titanium arsenide in No. 194, biaxial ε$_{∥}$ = -1%, (0001) plane
functional: DFT-PBE
strain normal to the (0001) plane: 0.932 %

ScInGa$_{2}$O$_{6}$ in No. 156, biaxial ε$_{∥}$ = -0.5%, (0001) plane
functional: DFT-PBEsol
strain normal to the (0001) plane: 0.375 %

SnGeSSe3 in P3m1, -1.6% biaxial strain in the (0001) plane
functional: r²SCAN+D3(BJ)
strain normal to the (0001) plane: 1.209 %

Sc$_{2}$SeTe$_{2}$ in No. 187, biaxial ε$_{∥}$ = -2%, (0001) plane
functional: DFT-PBE
strain normal to the (0001) plane: 0.385 %

magnesium germanium nitride in No. 156, biaxial ε$_{∥}$ = -1%, (0001) plane
functional: DFT-PBEsol
strain normal to the (0001) plane: 0.481 %

MgCdNF in No. 156, biaxial ε$_{∥}$ = +3%, (0001) plane
functional: DFT-PBEsol
strain normal to the (0001) plane: -3.546 %

2H-PbI2 in P-3m1, -1.5% biaxial strain in the (0001) plane
functional: PBE+D3(BJ)
strain normal to the (0001) plane: 1.476 %

Cs$_{4}$BiTaCl$_{12}$ in No. 166, biaxial ε$_{∥}$ = -1%, (0001) plane
functional: DFT-PBE
strain normal to the (0001) plane: 0.924 %

Y$_{2}$Sc$_{2}$Al$_{3}$N$_{7}$ in No. 166, biaxial ε$_{∥}$ = +3.6%, (0001) plane
functional: DFT-PBE
strain normal to the (0001) plane: -1.415 %

In$_{6}$PAs$_{5}$ in No. 156, biaxial ε$_{∥}$ = +2.4%, (0001) plane
functional: DFT (r2SCAN)
strain normal to the (0001) plane: -1.364 %

hexagonal GST-147 in No. 164, biaxial ε$_{∥}$ = -1.6%, (0001) plane
functional: rVV10
strain normal to the (0001) plane: 1.761 %

ordered W$_{0.5}$Mo$_{0.5}$N in No. 164, biaxial ε$_{∥}$ = +2.4%, (0001) plane
functional: DFT-PBE
strain normal to the (0001) plane: -1.408 %